Computed values

PW91 run on Zr (zirconium), (111) thin film, around 10 Å in thickness finished: electronic density of states near the Fermi level (within about 0.2 eV) = 1.520 states/eV per atom